Simulation summary

With DFT-PBEsol, we obtain for the (001) surface of Pt2Ni (I4/mmm) (11.0 Å film) a surface energy σ of 2.0 J/m^2.
With HSEsol+SOC, we obtain for a (001)-oriented Ca2BiF surface (P4/nmm) (8.8 Å thick) (remark: doubtful: it includes the strain energy of another functional's geometry) a surface energy σ of 0.5 J/m^2.
Calculations on the (100) surface of Hf2CuIn (I4/mmm) (11.0 Å film) with DFT (r2SCAN) yield a surface energy σ of 1.8 J/m^2.
Calculations on a (11-20)-oriented Cd2ZnS2Te surface (P3m1) (10.4 Å thick) with DFT (LDA) (remark: doubtful: it includes the strain energy of another functional's geometry) yield a surface energy σ of 0.4 J/m^2.
Calculations on a (110)-oriented SnPtO4 surface (I4_1md) (6.9 Å thick) with DFT-PBEsol yield a surface energy σ of 1.6 J/m^2.
With r²SCAN-L, we obtain for the (11-20) surface of Ti6Ta2Mo (P-3) (15.7 Å film) (remark: doubtful: it includes the strain energy of another functional's geometry) a surface energy σ of 2.1 J/m^2.
Calculations on the (101) surface of Ir2Rh (I4/mmm) (10.5 Å film) with rSCAN (remark: doubtful: it includes the strain energy of another functional's geometry) yield a surface energy σ of 2.8 J/m^2.
With DFT (r2SCAN), we obtain for the (110) surface of HfZrCSi (P4/mmm) (10.0 Å film) a surface energy σ of 1.0 J/m^2.
Calculations on a (101)-oriented V4W3 surface (I4/mmm) (9.1 Å thick) with hybrid DFT (HSE06) (remark: doubtful: it includes the strain energy of another functional's geometry) yield a surface energy σ of 3.5 J/m^2.
With DFT-PBEsol, we obtain for a (001)-oriented Ba2VO4 surface (I4/mmm) (13.3 Å thick) a surface energy σ of 0.4 J/m^2.
Calculations on a (101)-oriented V8Pt surface (I4/mmm) (8.6 Å thick) with PET-OMat-S (machine-learned potential) yield a surface energy σ of 2.6 J/m^2.
Calculations on a (100)-oriented CaScTiPt2 surface (I-4m2) (8.7 Å thick) with DFT (LDA) (remark: doubtful: it includes the strain energy of another functional's geometry) yield a surface energy σ of 1.5 J/m^2.
With BLYP, we obtain for a (110)-oriented HfPdCu surface (I4mm) (7.1 Å thick) (remark: doubtful: it includes the strain energy of another functional's geometry) a surface energy σ of 1.3 J/m^2.
With DFT (r2SCAN), we obtain for a (110)-oriented ScTiNi2 surface (P4/mmm) (6.4 Å thick) a surface energy σ of 1.5 J/m^2.
With HSE12s+SOC, we obtain for a (010)-oriented YTaN2 surface (Pnma) (6.4 Å thick) (remark: doubtful: it includes the strain energy of another functional's geometry) a surface energy σ of 2.1 J/m^2.
With r²SCAN+rVV10, we obtain for the (001) surface of BiMnO3 (Pnma) (5.4 Å film) (remark: doubtful: it includes the strain energy of another functional's geometry) a surface energy σ of 0.8 J/m^2.
With DFT (r2SCAN), we obtain for the (101) surface of Au2Sn (I4/mmm) (17.0 Å film) a surface energy σ of 0.6 J/m^2.
With SCAN+rVV10, we obtain for the (010) surface of InGa2P2Sb (Cm) (6.2 Å film) (remark: doubtful: it includes the strain energy of another functional's geometry) a surface energy σ of 0.8 J/m^2.
With DFT (r2SCAN), we obtain for the (001) surface of CaAuGa (C2/m) (10.7 Å film) a surface energy σ of 0.7 J/m^2.
Calculations on a (110)-oriented thortveitite-type scandium pyrogermanate surface (15.4 Å thick) with SevenNet-l3i5 (machine-learned potential) yield a surface energy σ of 0.8 J/m^2.
With PET-MAD-S 1.6 (machine-learned potential), we obtain for the (100) surface of KZrF5 (Immm) (10.4 Å film) a surface energy σ of 0.4 J/m^2.
Calculations on a (001)-oriented Mg5Pt2 surface (C2/c) (11.2 Å thick) with DFT (r2SCAN) yield a surface energy σ of 1.3 J/m^2.
With vdW-DF2, we obtain for a (100)-oriented CaNi2O5 surface (Pmmn) (5.4 Å thick) (remark: doubtful: it includes the strain energy of another functional's geometry) a surface energy σ of 0.9 J/m^2.
Calculations on a (100)-oriented V3W3Mo2 surface (Immm) (6.1 Å thick) with DFT-PBEsol (remark: doubtful: the cells may differ in a second way, such as a distortion that only some of them made, so their differences needn't come from the stated change) yield a surface energy σ of 3.7 J/m^2.